crystal, theory, remark, "surface-diffusion hop rate per path, second-lowest-barrier direction, 25 °C [s⁻¹]", "surface-diffusion hop rate per path, second-lowest-barrier direction, 100 °C [s⁻¹]", "surface-diffusion hop rate per path, second-lowest-barrier direction, 250 °C [s⁻¹]", "surface-diffusion hop rate per path, second-lowest-barrier direction, 400 °C [s⁻¹]"
Na adatom on Cu(110), transition-state theory on r2SCAN+rVV10, this method missed its lab check on barriers, 460000, 1e+07, 3.7e+08, 2.7e+09
a single S adatom on W(100), transition-state theory on r2SCAN+rVV10, this method missed its lab check on barriers; the slab's magnetism may be an artefact, 0.025, 19, 36000, 2.4e+06
one adsorbed Mg atom on the bare (110) surface of InP, transition-state theory on rev-vdW-DF2 with r2SCAN+rVV10's prefactor, "the same calculation in r2SCAN+rVV10 missed its lab check on barriers; the adatom is metastable, as it's lower once it enters or rearranges the surface", 1.2e-06, 0.0071, 140, 34000